DFT results

According to BEEF-vdW, the AlInSe2(010) surface in Cc (8.7 Å film) (remark: doubtful: it includes the strain energy of another functional's geometry) has a surface formation energy of 0.18 J/m2.
According to PBEsol, the (10-10) surface of YbCuBi in P63mc (15.9 Å film) has a surface formation energy of 1.08 J/m2.
At the PET-OMAD-S (machine-learned potential) level, the Pb3Se2Te(110) surface in P2/m (3.8 Å film) shows a surface formation energy of 0.48 J/m2.
According to HISS, the (100) surface of SrAgTeF in P4/nmm (4.3 Å film) (remark: doubtful: it includes the strain energy of another functional's geometry) has a surface formation energy of 0.45 J/m2.
According to r²SCAN, the orthorhombic antiperovskite Ba3GeO(100) surface (11.3 Å film) has a surface formation energy of 0.47 J/m2.
At the HISS level, the AgCs2Cl(001) surface in Cmcm (9.8 Å film) (remark: doubtful: it includes the strain energy of another functional's geometry) shows a surface formation energy of 0.16 J/m2.
At the SCAN+rVV10 level, the MoUC2(010) surface in Pnma (7.9 Å film) (remark: doubtful: it includes the strain energy of another functional's geometry) shows a surface formation energy of 3.32 J/m2.
At the PBEsol level, the (11-20) surface of InSnSb in P63mc (4.2 Å film) shows a surface formation energy of 0.43 J/m2.
At the HSE06 level, the (101) face of Ag2HgI4 (silver tetraiodomercurate) in I-42m (17.0 Å film) shows a surface formation energy of 0.07 J/m2.
According to r²SCAN, the Au3Hf2(100) surface in P4/nmm (3.5 Å film) has a surface formation energy of 1.71 J/m2.
According to r2SCAN+rVV10, the Mn2WTa3(101) surface in P4/mmm (11.7 Å film) has a surface formation energy of 3.25 J/m2.
At the GAM level, the GaScN2(10-10) surface in R-3m (4.5 Å film) (remark: doubtful: it includes the strain energy of another functional's geometry) shows a surface formation energy of 1.73 J/m2.